Task: estimate the DFT-LDA result for low-temperature monoclinic barium bismuthate (P2₁/c).
Answer: calculated band gap 0.00 eV

Task: estimate the r2SCAN meta-GGA result for Rb₃TaSe₃Te (Cmc2₁).
Answer: calculated band gap 2.21 eV

Task: estimate the HSE06 hybrid DFT result for Ba₄SiI₄ (C2/m).
Answer: calculated band gap 0.80 eV

Q: What does DFT-LDA give for NiTiPt (Imma) (at 4.5 GPa)?
A: The calculated band gap is 0.00 eV.